Simulation summary

AlSnSb (P-3m1), on the lattice of AlGeSb / DFT (PBEsol) / calculated energy gap 0.17 eV
ZrNbC (P-3m1, #164), under 10 GPa pressure / DFT (r2SCAN) / calculated energy gap 0.00 eV
HfSnO4 (P-4m2) / DFT (r2SCAN) / harmonic mean of the directional hole effective masses 1.700 m₀
CCl$_{4}$ (I-42m, #121) / DD-r²SCANH+SOC / E$_{onset}$ (α = 10 μm⁻¹) 10.04 eV / reflectance R at λ = 589 nm 5.091 % / real part of the complex refractive index at 589 nm 1.583 / extinction coefficient κ (λ = 589 nm) 0.000 / real part of the complex refractive index at 193 nm 1.687 / extinction coefficient κ (λ = 193 nm) 0.000
Cd$_{3}$Hg$_{5}$Se$_{4}$Te$_{4}$ (R3m, #160) / DFT (r2SCAN) / formation energy per atom -0.36 eV per atom
Ca$_{2}$MnBiO$_{6}$ (C2/m, #12) / PBEsol+DMFT / maximum long-time d-shell magnetic moment in the paramagnetic phase 3.150 μB / largest unscreened (instantaneous) d-shell local moment 3.349 μB
AlIn3N4 (Amm2) / DFT (LDA) / harmonic mean of the directional hole effective masses 0.355 m₀
ordered MoS$_{1.5}$Te$_{0.5}$, atomically thin sheet / r²SCAN+rVV10 (remark: doubtful) / E$_{vac}$ − E$_{VBM}$ 6.18 eV
Cr$_{4}$AgZnSe$_{8}$ (F-43m, #216) / DFT (PBEsol) / lowest zone-center optical phonon frequency (negative if imaginary) 71.32 cm-1
Fe (Fm-3m, #225), uniaxially strained by +0.5% along [111] / PBEsol+SOC (remark: doubtful) / maximum site-projected spin moment 0.422 μB [experiment: unstrained Fe (γ (fcc)): ordered moment 0.7 μB (for Fe, precipitates in fcc copper, 1.5-4.6 K, neutron diffraction)]
C$_{11}$H$_{12}$FAtN$_{4}$O$_{3}$ (P1, #1) / revM11 / calculated direct gap E$_{g}$,dir 9.402 eV
NiO (Fm-3m), -0.8% biaxial strain in the (001) plane / HSEsol (remark: not the ground state) / total magnetic moment per atom 1.00 μB/atom
BaAg$_{2}$MnO$_{4}$ (I222, #23) / MS1 / maximum site-projected spin moment 2.600 μB
β-quartz-type AlPO$_{4}$, -1% isotropic strain within the (0001) plane / SevenNet-0 (machine-learned potential) / total energy per atom referenced to zero strain 0.977 meV per atom / average in-plane normal stress (+ tensile, − compressive) -1.079 GPa
HfNb$_{2}$P (Cmcm, #63), +1.5% isotropic strain within the (001) plane / PET-OMat-S (machine-learned potential) / total energy per atom referenced to zero strain 5.990 meV per atom / average in-plane normal stress (+ tensile, − compressive) 3.579 GPa
CuAgAl$_{2}$Te$_{4}$ (P1, #1), +2% isotropic strain within the (001) plane / DFT (PBEsol) / total energy per atom referenced to zero strain 5.851 meV per atom / average in-plane normal stress (+ tensile, − compressive) 1.647 GPa
Mg$_{5}$ZnS$_{4}$Te$_{2}$ (P3m1, #156) / PET-MAD-S 1.6+D3(BJ) (machine-learned potential) / lowest zone-center optical phonon frequency (negative if imaginary) 25.80 cm-1
GeSb$_{2}$Se$_{4}$ (I-4m2, #119) / DFT (LDA) (remark: doubtful: it includes the strain energy of another functional's geometry) / formation energy per atom -0.11 eV per atom
Zr4AsSe5 (C2/m), -2.4% biaxial strain in the (001) plane / DFT (r2SCAN) / longest center-to-vertex distance in the Zr coordination polyhedron 2.754 angstrom / ε$_{⊥}$ (normal to the (001) plane) 1.711 %
LaIrSbO6 (P312), -4.5% biaxial strain in the (0001) plane / LDA (VWN) / total magnetic moment per atom 0.11 μB/atom
CrF$_{6}$ (R-3, #148), under 4 GPa pressure / r²SCAN50 / calculated direct gap E$_{g}$,dir 5.984 eV
CoNi$_{5}$ (Cmmm, #65) / PBEsol+DMFT / maximum long-time d-shell magnetic moment in the paramagnetic phase 1.318 μB / largest unscreened (instantaneous) d-shell local moment 1.763 μB / quasiparticle mass enhancement 1/Z 2.561
Sc$_{5}$GaAs$_{6}$ (P4/mmm, #123) / PET-OMAD-S (machine-learned potential) / atomic volume 19.9 Å3/atom
Li$_{3}$AgLu$_{4}$S$_{8}$ (P-3m1, #164) / DFT (PBEsol) / atomic volume 19.2 Å3/atom